DFT results

Ta3Ti3Ge4 (space group C2, monoclinic), As_Ge center (site 2 of 3), on 1 of 12 sublattice sites by vdW-DF3-opt1 (remark: doubtful: it includes the strain energy of another functional's geometry) => energy of substitution -0.16 eV
La2OS2 (space group Ibam), Se substituting for O, 1 in 6 by hybrid DFT (HSE06) (remark: doubtful: it includes the strain energy of another functional's geometry) => energy of substitution 4.76 eV
Al4Ga3Ba (space group P4/mmm, tetragonal), La_Ba center, on 1 of 4 sublattice sites by hybrid DFT (HSE06) => energy of substitution -0.31 eV
Pd3Sr2 (space group C2/c, monoclinic), Ca_Sr center, on 1 of 12 sublattice sites by DFT (r2SCAN) => energy of substitution -0.05 eV
Rh7Ta (space group Fm-3m, cubic), Fe_Rh center (next to 12 Rh), on 1 of 28 sublattice sites by DFT-PBEsol => energy of substitution -0.01 eV
Pb2NaRbAs2 (space group P3m1, trigonal), Bi_Pb center (site 2 of 2), on 1 of 8 sublattice sites by DFT (r2SCAN) (remark: doubtful) => energy of substitution 0.65 eV
Mo2TiWS8 (space group Pmm2, orthorhombic), Sc_Mo center (site 2 of 2), on 1 of 4 sublattice sites by MS0 (remark: doubtful: it includes the strain energy of another functional's geometry) => energy of substitution -0.78 eV
δ′-dititanium nitride, Zr_Ti center, on 1 of 20 sublattice sites by DFT (LDA) (remark: doubtful: it includes the strain energy of another functional's geometry) => energy of substitution 0.44 eV
MgSc2CSn (space group P2/m, monoclinic), Ca_Mg center, on 1 of 6 sublattice sites by PET-OMAD-S (machine-learned potential) => energy of substitution 0.04 eV
Ga6P5Sb (space group P3m1), Si substituting for Ga (site 3 of 6), 1 in 18 by PET-OMAD-S (machine-learned potential) => energy of substitution 0.63 eV
MnGa2Se4 (space group I-4), Cr substituting for Mn, 1 in 5 by DFT (r2SCAN) => energy of substitution 1.10 eV
AlHf4P (space group P4/mcc, tetragonal), Y_Hf center, on 1 of 16 sublattice sites by TM => energy of substitution 0.87 eV
RuBa2N2 (space group I4/mmm, tetragonal), La_Ba center, on 1 of 10 sublattice sites by DFT (LDA) (remark: doubtful: it includes the strain energy of another functional's geometry) => energy of substitution -0.90 eV
titanium diselenide, P_Se center in a sheet, on 1 of 24 sublattice sites by PET-OMat-S (machine-learned potential) => energy of substitution 1.38 eV
CrB-type niobium monoboride (space group Cmcm, orthorhombic), Ga_B center, on 1 of 14 sublattice sites by hybrid DFT (HSE06) => energy of substitution 2.62 eV
HfTaS2Se2 (space group Cm), As substituting for Se (next to 3 Ta), 1 in 12 by optB88-vdW (remark: doubtful: it includes the strain energy of another functional's geometry) => energy of substitution 1.11 eV
NiHfP2 (space group P4/nmm), Co substituting for Ni, 1 in 8 by DFT-PBEsol => energy of substitution 0.18 eV
CoGaGe (space group Pnma), Al substituting for Co, 1 in 8 by DFT (r2SCAN) => energy of substitution 0.79 eV
VNb4TaN6 (space group R3, rhombohedral), Ti_V center, on 1 of 4 sublattice sites by r2SCAN+rVV10 => energy of substitution -1.36 eV
W4STe7 (space group Cm, monoclinic), Sb_Te center (site 2 of 7), on 1 of 14 sublattice sites by rev-vdW-DF2 (remark: doubtful: it includes the strain energy of another functional's geometry) => energy of substitution 1.05 eV
SnGaAg2Se4 (space group I-4, tetragonal), Li_Ag center (site 1 of 2), on 1 of 10 sublattice sites by hybrid DFT (HSE06) => energy of substitution -1.91 eV
RhRuCaC2 (space group I-4m2, tetragonal), Ag_Ru center, on 1 of 5 sublattice sites by DFT-PBEsol => energy of substitution 2.31 eV
ZnRh5Sc2B2 (space group P4/mbm, tetragonal), Se_B center, on 1 of 8 sublattice sites by MACE-MPA-0 (machine-learned potential) => energy of substitution 1.76 eV
AlZn2Ca4 (space group R-3m, rhombohedral), Si_Al center, on 1 of 4 sublattice sites by DFT (r2SCAN) => energy of substitution -0.34 eV